DFT results

According to DFT (r2SCAN), Nb4Ru5Zn [P4/mmm] has an a-axis lattice constant of 3.157 angstrom, a cell length c of 15.37 angstrom, a density of 10.22 g cm⁻³, a mean nearest-neighbour (NN) spacing of 2.687 angstrom and a shortest nearest-neighbor distance of 2.634 angstrom.
At the DFT-PBEsol level, neutral v$_{Ti}$ in Ti$_2$NbZn [No. 139] (36-atom cell) shows a density of states within about 0.4 eV of the Fermi energy of 1.009 states/eV per atom.
According to DFT-PBEsol, CrFeCo$_2$ [No. 12] has a density of states within about 0.4 eV of the Fermi energy of 1.272 states/eV per atom and an enthalpy of mixing ΔH$_{mix}$ from the Pmma end members CrCo and FeCo of -47.97 meV per atom.
According to rVV10, a sheet of TiMo4S8Se2 [Cm] (1 layer) (remark: doubtful: the gap is so narrow that the bands may be crossed or inverted) has a calculated band gap E$_g$ of 0.11 eV.